hexagonal Y2O3 [P-3m1], -1.2% uniaxial strain along [1-100]
functional: mBJ
mean electron mass: 0.90 m_e

PtAu7 [I4/mmm]
functional: PET-OMat-S (machine-learned potential)
bulk modulus: 149 GPa

Cd4Ir5Hf [P4/mmm]
functional: PET-OMat-S (machine-learned potential)
shear modulus (Hill average): 44.94 GPa
Young's modulus (Hill average): 123.7 GPa
elastic constant C11: 190.8 GPa
elastic constant C12: 175.3 GPa
elastic constant C13: 145.7 GPa
elastic constant C33: 188.1 GPa

ZnHg2Te3 [Cmc21]
functional: PET-MAD-S 1.6+D3(BJ) (machine-learned potential)
energy of formation: -0.31 eV/atom

NiCoFe6 [P-6m2]
functional: DFT-PBEsol
net moment: 0.11 μB/atom

Al8AgNi6Rh [Cmmm]
functional: DFT-PBEsol
energy of formation: -0.65 eV/atom

NiSeTe [P213]
functional: DFT-PBEsol
volume: 18.6 Å³/atom

NbBaP2O8 [P-3m1]
functional: DFT-r2SCAN
lattice constant a: 5.245 Å
lattice constant c: 7.404 Å
density: 3.956 g/cm³
mean distance to the nearest neighbour: 1.682 Å

Ti4Ir2Si3Ge [Cm]
functional: DFT-HSE06
density of states within about 0.4 eV of the Fermi level: 0.308 states/eV per atom

SnPb3SeTe2S [Pmm2], +0.8% biaxial strain in the (001) plane
functional: DFT-PBEsol
volume: 30.0 Å³/atom

Cu4CdHgCl8 [Amm2]
functional: DFT (LDA)
hole mass (harmonic mean over directions): 0.847 m_e

LaRh2O6 [P-31m], +2.4% biaxial strain in the (10-10) plane
functional: DFT-PBEsol
net moment: 0.30 μB/atom

HfAu2 [I4/mmm]
functional: WC
density of states within about 0.2 eV of the Fermi level: 0.497 states/eV per atom
mean Fermi velocity: 2.991 10⁵ m/s

In4Sc [P21/m]
functional: TM
theoretical band gap: 0.00 eV

CS2 [Pbcn], at 2 GPa
functional: r2SCAN+D3(BJ)-ATM+SOC
volume: 22.2 Å³/atom

VBr3 [C2/m], no spin
functional: DFT-r2SCAN
remark: doubtful: it includes the strain energy of another functional's geometry
energy relative to the ferromagnetic start: 1043 meV per V atom

Cu2C2N2SeS [Pm]
functional: PET-MAD-S 1.6 (machine-learned potential)
bulk modulus: 49 GPa

SnMg6O8 [Fm-3m], -0.75% biaxial strain in the (001) plane
functional: r2SCAN0
theoretical band gap: 6.84 eV

GeH3Cl [Cmc21], +1% biaxial strain in the (001) plane
functional: DFT (LDA)
theoretical smallest direct gap: 4.529 eV

UCs2O2Cl4 [C2/m], +2.25% biaxial strain in the (001) plane
functional: LDA+U
remark: doubtful
hole mass (harmonic mean over directions): 4.119 m_e

rock-salt TaC, -0.8% biaxial strain in the (001) plane
functional: DFT-r2SCAN
lowest optical phonon at the zone centre (negative if imaginary): 525.3 cm⁻¹

TiS5 [Cmcm]
functional: mTASK
reflectance at 589 nm: 37.60 %
refractive index at 589 nm: 2.873
extinction coefficient at 589 nm: 1.849
refractive index at 193 nm: 1.466
extinction coefficient at 193 nm: 1.699

Al2Te3 [I41md]
functional: DFT-HSE06
lattice constant a: 7.737 Å
lattice constant c: 11.98 Å
density: 4.046 g/cm³
mean distance to the nearest neighbour: 2.601 Å
experimental value: Al2Te3 (hexagonal): density 4.5 g/cm³ (298 K)

V2HfC2 [Imm2]
functional: PET-OMAD-S (machine-learned potential)
energy relative to the Immm order: 152.6 meV/atom